Computed values

Q: What does hybrid DFT (HSE06) give for the Y2ZrAs3(110) surface in No. 139 (t_film = 5.6 Å)?
A: The electron work function is 3.4 eV.

Task: estimate the vdW-DF-C09 result for a slab cut parallel to the (110) plane of La5ScZn4 (ca. 8 Å thick, outermost zinc exchanged for cadmium).
Answer: electronic DOS in a window of about ±0.2 eV centered on the Fermi energy 1.142 states/eV per atom

Task: estimate the rMS-RPBEl result for a nitrogen-on-oxygen substitution (N_O) (2-fold site) in GdSeO3Cl in No. 62 (on 1 of 12 sublattice sites).
Answer: net spin magnetization integrated over the cell 29 Bohr magnetons and maximum local spin moment 6.818 Bohr magnetons

Task: estimate the hybrid DFT (HSE06) result for O substituting for N (site 2 of 3) in In2Ga3N5 in I-4m2 (1 in 25) (remark: doubtful: it includes the strain energy of another functional's geometry).
Answer: energy of substitution -1.7 eV

Task: estimate the rev-vdW-DF2 result for HfTaNbN3 in No. 156.
Answer: electronic DOS in a window of about ±0.4 eV centered on the Fermi energy 0.272 states/eV per atom

Task: estimate the DFT-PBEsol result for a neutral vacant magnesium site (Va_Mg) in MgAg2Ga5 in No. 55 (supercell size: 32 atoms).
Answer: electronic DOS in a window of about ±0.4 eV centered on the Fermi energy 0.356 states/eV per atom

Task: estimate the r2SCAN+SOC result for ordered Ba0.5Sr1.5Zn in No. 12.
Answer: electronic DOS in a window of about ±0.4 eV centered on the Fermi energy 1.131 states/eV per atom

Q: What does r2SCAN+rVV10 give for a neutral N vacancy in NiC2N2S2 in C2/m (42-atom cell, from the pure elements)?
A: The formation energy E_f is 2.6 eV.

Task: estimate the rMS-RPBEl result for a neutral vacant antimony site (Va_Sb) in ordered BiSbSe1.5Te1.5 in No. 12 (supercell size: 30 atoms) (remark: doubtful: the moment doesn't fit the electron count, so bands are partly filled on this k-mesh).
Answer: net spin magnetization integrated over the cell 0.702 Bohr magnetons and maximum local spin moment 0.059 Bohr magnetons

Q: What does DFT (LDA) give for Ag substituting for Ni in SrCuNiP2 in I-4m2 (1 in 5)?
A: The electronic DOS in a window of about ±0.4 eV centered on the Fermi energy is 0.292 states/eV per atom.

Q: What does DFT (r2SCAN) give for a bismuth-on-selenium substitution (Bi_Se) in CsGaSe2 in No. 15 (on 1 of 16 sublattice sites)?
A: The energy of substitution is 2.5 eV.

Task: estimate the r2SCAN+SOC result for the Ba3CaMg(001) surface in No. 63 (t_film = 9.3 Å).
Answer: electronic DOS in a window of about ±0.2 eV centered on the Fermi energy 1.538 states/eV per atom

Q: What does r2SCAN+SOC give for a silicon-on-carbon substitution (Si_C) (site 5 of 5) in ordered Ta0.2Nb1.8C in No. 156 (20% Si substitution)?
A: The electronic DOS in a window of about ±0.4 eV centered on the Fermi energy is 0.473 states/eV per atom.

Task: estimate the DFT (r2SCAN) result for a slab cut parallel to the (110) plane of TiRuRhZn (ca. 8 Å thick, outermost rhodium exchanged for nickel).
Answer: calculated band gap 0.0 eV

Q: What does r2SCAN+SOC give for a silicon-on-gallium substitution (Si_Ga) in Hf3Co3Ga in No. 63 (on 1 of 6 sublattice sites)?
A: The electronic DOS in a window of about ±0.4 eV centered on the Fermi energy is 0.773 states/eV per atom.

Task: estimate the optB88-vdW result for SrAl2Ge2 in No. 69 (remark: doubtful: it relaxed to a cell whose proportions differ from the given one's by over 8%).
Answer: average volume per atom 23 Å³/atom

Q: What does rVV10 give for Bi2Sb4Se4Te5 in No. 8?
A: The average volume per atom is 32 Å³/atom.

Task: estimate the DFT-PBEsol result for the Ta3Ru(110) surface in No. 225 (t_film = 4.5 Å) (remark: doubtful).
Answer: electronic DOS in a window of about ±0.2 eV centered on the Fermi energy 0.768 states/eV per atom

Task: estimate the r2SCAN+D3(BJ) result for the Y4SeS2(10-11) surface in No. 166 (t_film = 16.6 Å).
Answer: surface energy per unit area 1.3 J m⁻²

Q: What does MACE-MPA-0 (machine-learned potential) give for NaCl-type GaTe?
A: The heat of formation is -0.3 eV per atom.
Measurements on GaTe (C2/m) find a formation enthalpy of -78.8 kJ/mol (298 K, calorimetry).

Task: estimate the DFT-PBEsol result for Br substituting for Cl in SrO6Cl2 in Fdd2 (1 in 8).
Answer: calculated largest spacing between adjacent energy levels near the Fermi level 4.528 eV and calculated ε(lowest unoccupied) − ε(highest occupied) 4.528 eV

Task: estimate the DFT (LDA) result for the TiPd2Zn3(110) surface in No. 99 (t_film = 9.0 Å).
Answer: net spin moment 0.0 μB per atom

Task: estimate the DFT (r2SCAN) result for an iodine-on-tellurium substitution (I_Te) in BeTe in No. 136 (on 1 of 16 sublattice sites).
Answer: lattice parameter along the a axis 6.900 Å, unit-cell parameter c 4.014 Å, mean dopant-site bond length (CN = 4) 2.651 Å and change in average atomic volume 0.541 %

Q: What does DFT (r2SCAN) give for a neutral vacant selenium site (Va_Se) (site 4 of 4) in Pb7SSe4Te2 in No. 107 (supercell size: 28 atoms, reference: pure elements)?
A: The formation energy E_f is 2.2 eV.

Task: estimate the optPBE-vdW result for the Y2IrNi(100) surface in No. 11 (t_film = 5.2 Å).
Answer: electron work function 3.0 eV

Q: What does DFT-PBEsol give for the HgAlSCl(11-20) surface in No. 156 (t_film = 5.4 Å)?
A: The surface energy per unit area is 0.2 J m⁻².

Task: estimate the WC result for a neutral boron interstitial (B_i) in CoAl3 in No. 63 (24-atom supercell, Al-rich conditions) (remark: doubtful: it includes the strain energy of another functional's geometry).
Answer: formation energy E_f 2.3 eV

Task: estimate the DFT-PBEsol result for a neutral Y vacancy (next to 3 Sb and 3 Te) in Y8SnSb3Te4 in R-3m (32-atom cell, from the pure elements).
Answer: formation energy E_f 2.3 eV

Q: What does HISS give for a slab cut parallel to the (101) plane of CdO (ca. 10 Å thick, outermost cadmium exchanged for zinc)?
A: The calculated band gap is 2.9 eV.

Q: What does HSE06+D3(BJ) give for 4Hc-TaSe2 in No. 186?
A: The electronic DOS in a window of about ±0.4 eV centered on the Fermi energy is 0.548 states/eV per atom.

Task: estimate the DFT-PBEsol result for FrLiMgTe2 in I-4m2.
Answer: elastic-constant Debye temperature TD 162.5 K

Q: What does DFT (LDA) give for CsKPtTe2 in No. 44 (remark: doubtful)?
A: The hole effective mass mh* harmonically averaged over directions is 0.903 m0.